Q: What does r2SCAN+U give for VZnBrCl$_3$ [No. 26]?
A: The mass per unit volume is 3.35 g cm⁻³.